DFT results

the reaction Ru(tmm)(CO)3* + O* → Ru(tmm)(CO)2* + CO2* on Ru(0001) precovered with 10.1 O per nm², 1.59 nm² cell, tmm: trimethylenemethane / rev-vdW-DF2 (remark: this method missed its lab check on clean surfaces' barriers; the barrier may be far too high, as the path may not begin at the reactant's lowest pose; the barrier may be too low, as DFT didn't follow the whole path; DFT didn't follow the whole path) / energy barrier measured from the isolated adsorbed reactants 1.77 eV
step from cyclo[C(CH2CH3)(O)CCHCHCHCH]* and O* (initial state) to cyclo[C(CH2CH3)(O)CCCHCHCH]* and OH* (final state) on the Mo(321) facet / rev-vdW-DF2 (remark: this method missed its lab check) / energy barrier measured from the isolated adsorbed reactants 1.28 eV
step in which adsorbed N2H4 and adsorbed F react to give adsorbed NH2NH and adsorbed HF on Ir(111) / rev-vdW-DF2 (remark: this method missed its lab check; a lower minimum lies just before the saddle; the top lies below the separated reactants or products) / energy barrier measured from the isolated adsorbed reactants -0.02 eV
the reaction cyclo[CCH(O)CH2CH2CCHCH2CH]* + O* → cyclo[CCH(O)CH2CH2CCHCHCH]* + OH* on Rh(211) / RPBE//rev-vdW-DF2 / energy barrier measured from the isolated adsorbed reactants 1.51 eV
the reaction Al(CH3CH(CH2)CH3)3Cl* + Ti(CH3)Cl2* → Al(CH3CH(CH2)CH3)2Cl* + Ti(CH3CH(CH2)CH3)(CH3)Cl2* on Al-terminated γ-TiAl(110) / r²SCAN+rVV10//rev-vdW-DF2 (remark: the same calculation in rev-vdW-DF2 missed its lab check; the energy of spin polarization is rev-vdW-DF2's; the slab's lower magnetic state isn't used) / energy barrier measured from the isolated adsorbed reactants 0.83 eV
surface reaction TiI4* + H* → TiI3* + HI* on the Al-terminated Al3Ti(110) surface / optB88-vdW//rev-vdW-DF2 (remark: the same calculation in rev-vdW-DF2 missed its lab check; probably too high; only an estimate, as no saddle converged) / energy barrier measured from the isolated adsorbed reactants 1.73 eV
surface reaction Cu(CH3)* + H* = Cu* + CH4* on the (111) facet of Cu / optB88-vdW//rev-vdW-DF2 (remark: the same calculation in rev-vdW-DF2 missed its lab check; the saddle is only one stage's, and another may be higher; DFT didn't follow the whole path) / energy barrier measured from the isolated adsorbed reactants 0.77 eV
formation of C2H6* and Al* from Al(C2H5)* and H* on the Al-terminated Al3Ta (110) facet / RPBE//rev-vdW-DF2 (remark: a lower minimum lies just before the saddle) / energy barrier measured from the isolated adsorbed reactants 1.30 eV
*Ta(CH3O)2N + *H → *Ta(CH3O)N + *CH3OH step over N-terminated ε-phase TaN(10-11) / r²SCAN+rVV10//rev-vdW-DF2 (remark: the same calculation in rev-vdW-DF2 missed its lab check; the saddle is only one stage's, and another may be higher; DFT didn't follow the whole path) / energy barrier measured from the isolated adsorbed reactants 2.63 eV
step in which adsorbed C2H5 and adsorbed O react to give adsorbed C2H4 and adsorbed OH on W(110) / r²SCAN+rVV10//rev-vdW-DF2 (remark: the same calculation in rev-vdW-DF2 missed its lab check) / energy barrier measured from the isolated adsorbed reactants 1.35 eV
MoCl* + H* → Mo* + HCl* on an Si-terminated Mo3Si(110) slab / r²SCAN+rVV10//rev-vdW-DF2 (remark: the same calculation in rev-vdW-DF2 missed its lab check) / energy barrier measured from the isolated adsorbed reactants 1.92 eV